First-principles data

r2SCAN on r2SCAN+rVV10 geometries gives a surface Hf atom (bonded to 6 O, and to F of the adsorbate; 1.2 Å below the adsorbate-free surface's top heavy atom) beside reacted MoF6 (split into F4Mo (on Hf and O) and 2 × F (on Hf)) on pristine monoclinic HfO2(001) (coverage 0.95 per nm²) (remark: the surface is metastable, as it has a lower form; other products may be lower) a ground-state q_Bader(Hf) of 2.65 e and a Bader charge of Hf with the core hole (hole charge included) of 2.81 e.
r²SCAN gives a pair made of a hafnium-for-aluminum substitution and a gallium-for-aluminum substitution in corundum (aluminum(III) oxide) (charge -1, atom: Hf with 6 O at 2.03 to 2.17 Å and 1 Ga at 2.52 Å, part of the defect) a Hf Bader charge q (ground state) of 2.34 e.
r2SCAN on r2SCAN+rVV10 geometries gives a Hf atom (in C4H12HfN2; bonded to 2 N, and to 3 O of the surface) of the adsorbed product of the step Hf(NMe2)3* → Hf(NMe2)2* + NMe2* (earlier: Hf(NMe2)4 dissociates at its bond to NMe2) on pristine monoclinic ZrO2(-111) (coverage 0.75 per nm²) (remark: the product may have lower forms) a ground-state q_Bader(Hf) of 2.44 e, a Bader charge of Hf with the core hole (hole charge included) of 2.48 e and a screening electrons gained by the adsorbate with the core hole (Bader count, which overstates charge transfer) of 0.49.
r2SCAN on r2SCAN+rVV10 geometries predicts that a Hf atom (bonded to 4 Br, and to 2 N of the surface) of intact adsorbed HfBr4 on amorphous Si2N2O with 1.7 NH2, 3.4 OH and 3.4 NH per nm² (coverage 0.85 per nm²) (remark: one small patch, and a learned potential made the glass; the surface is metastable, as it has a lower form) has a ground-state q_Bader(Hf) of 2.30 e, a Bader charge of Hf with the core hole (hole charge included) of 2.21 e and a screening electrons gained by the adsorbate with the core hole (Bader count, which overstates charge transfer) of 0.22.